Simulation summary

## Cs2K2GaI5 (C2)
HSE06 results
calculated E_g: 3.9 eV

## Pb3CdSnS5 (R3m), -1% uniaxial strain along [0001]
r2SCAN results
calculated E_g (direct): 0.577 eV

## InScAl3N5 (R3m), +1.2% uniaxial strain along [0001]
r²SCAN+D3(BJ)+SOC results
atomic volume: 12 A^3/atom

## TiPt2Se4Te2 (P-3m1), -1% uniaxial strain along [11-20]
rVV10 results
atomic volume: 24 A^3/atom